[HSE] La2Pd2Pb (space group P4/mbm), Al replacing Pb (Al_Pb), 1 out of 6: density of states within about 0.4 eV of the Fermi energy = 0.474 states/eV per atom
[HSE06+D3] PbRuO3 (space group P21/m) (remark: doubtful): electron effective mass m* = 1.40 m_e
[GGA-PBEsol] Sn5Ge3Si4 (space group P1), neutral vacancy on the Si sublattice (V_Si) (next to 1 Si and 3 Sn), 24-atom cell, chemical potentials of the pure elements (remark: doubtful): E_form = 1.12 eV
[HSE] Zr3AuC (space group Cmcm), neutral vacancy on the Zr sublattice (V_Zr) (15-fold site), calculated in a cell of 30 atoms: density of states within about 0.4 eV of the Fermi energy = 0.532 states/eV per atom
[MACE-MPA-0 (machine-learned potential)] TiTaWMo (space group F-43m), Mn substituting for Mo, 1 in 8: substitution energy = -0.20 eV
[SG4] Y2C3N6 (space group P-1), Ir substituting for Y, 1 in 6: substitution energy = 8.31 eV
[GGA-PBEsol] Y2Rh2In (space group Immm): Debye temperature (elastic) = 256.3 K
[PET-OMat-S (machine-learned potential)] Nb4WAl (space group C2/m): formation energy from the elements = -0.05 eV/atom
[r²SCAN] ScPt2Sn (space group P63/mmc), Zn replacing Sn (Zn_Sn), 1 out of 8 (remark: doubtful): substitution energy = 0.28 eV
[HISS] RhPoBr, neutral vacancy on the Rh sublattice (V_Rh) in a sheet, calculated in a cell of 36 atoms: EA = 4.64 eV
[SevenNet-l3i5 (machine-learned potential)] LaPdMnGe2 (space group I-4m2): V/N = 19.3 Å3/atom
[HSE] TiCoSn(10-10) slab (space group P63/mmc), 11.4 Å thick film (remark: doubtful: it includes the strain energy of another functional's geometry): surface energy per unit area = 2.01 J/m²
[PET-MAD-S 1.6 (machine-learned potential)] RbK3ZnP2 (space group R3m): V/N = 35.2 Å3/atom
[r²SCAN] BaMg2Ge2 (space group I4/mmm): density of states within about 0.2 eV of the Fermi energy = 0.240 states/eV per atom
[SCAN+rVV10] In4GaAs2Sb3 (space group Imm2), (100) surface, 8.9 Å film: EA = 4.02 eV
[optB86b-vdW] Ti6VSb2 (space group P-62m), neutral Sb vacancy, 27-atom cell, from the pure elements (remark: doubtful: it includes the strain energy of another functional's geometry): E_form = 3.56 eV
[LDA] Ni3B (space group P1), Cu replacing Ni (Cu_Ni) (next to 3 B and 10 Ni), 1 out of 24 (remark: doubtful: it includes the strain energy of another functional's geometry): substitution energy = 0.44 eV
[r²SCAN+SOC] PtAg3Zn4(110) slab (space group P4/mmm), 10.2 Å thick film (remark: doubtful: it includes the strain energy of another functional's geometry): surface energy per unit area = 1.19 J/m²
[GGA-PBEsol] SrMg4La5 (space group P4/mmm), Y substituting for La (8-fold site), 1 in 20: substitution energy = 0.00 eV
[HSE] Sc3Ru2Al(110) slab (space group P4/mmm), 9.1 Å thick film: computed band gap = 0.00 eV
[GGA-PBEsol] CuSbF6 (space group P-31c), Cd replacing Cu (Cd_Cu), 1 out of 6: density of states within about 0.4 eV of the Fermi energy = 0.208 states/eV per atom
[GGA-PBEsol] In5AlP4Sb2 (space group P1), Ge replacing P (Ge_P) (site 2 of 4), 1 out of 8: substitution energy = 1.13 eV
[WC] ScSeS (space group P21), (100) surface, 3.7 Å film (remark: doubtful: the cell's symmetry or starting geometry may have kept it from a lower structure): density of states within about 0.2 eV of the Fermi energy = 0.176 states/eV per atom
[AM05] TiTa2Nb3Ru6 (space group I4mm), neutral Ta vacancy (next to 1 Nb, 8 Ru, 4 Ta and 1 Ti), 24-atom cell (remark: doubtful: the average over energy may be far from the value at the Fermi level itself, and can even change the other way): density of states within about 0.4 eV of the Fermi energy = 0.728 states/eV per atom
[HSE03] Cu2BiO4 (space group I41/a): magnetization M = 0.14 μB/atom
[r²SCAN] Ti2WSi2(100) slab (space group P4/mbm), 9.7 Å thick film: surface energy per unit area = 2.76 J/m²
[SCAN+rVV10] Pb2SnBr6 (space group R-3m), neutral Pb-on-Br antisite (site 2 of 3), 36-atom cell: computed largest energy gap near the Fermi level = 0.957 eV, computed occupied-unoccupied gap = 0.383 eV
[mBEEF] rhombohedral As2Te3, Cd replacing As (Cd_As), 1 out of 14: computed largest energy gap near the Fermi level = 0.516 eV, computed occupied-unoccupied gap = 0.000 eV; vs measured: undoped As2Te3 (C2/m): band gap 1.0 eV (298 K)
[HSE] K2CaSnO4 (space group P2/m), neutral Ca-on-Sn antisite defect (Ca_Sn), calculated in a cell of 32 atoms: computed largest energy gap near the Fermi level = 3.150 eV, computed occupied-unoccupied gap = 0.689 eV, total spin magnetic moment of the cell = 2 Bohr magnetons, highest spin moment of any atom = 0.800 Bohr magnetons
[r²SCAN] wolframite-type NiWO4, P replacing O (P_O) (next to 1 Ni and 2 W), 1 out of 16 (remark: not the ground state): substitution energy = 5.45 eV
[r²SCAN] Cr2Ir9Ni (space group P4/mmm), neutral Ir vacancy (site 1 of 4), 48-atom cell (remark: doubtful): density of states within about 0.4 eV of the Fermi energy = 0.848 states/eV per atom, spin polarization ratio near the Fermi energy = 18.72 %, total spin magnetic moment of the cell = 6.035 Bohr magnetons, highest spin moment of any atom = 2.454 Bohr magnetons
[SCAN] CuGaTe2, film with its surfaces parallel to the (110) planes, roughly 8 Å in thickness, outermost Te sites occupied by S: valence band maximum below the vacuum level = 5.13 eV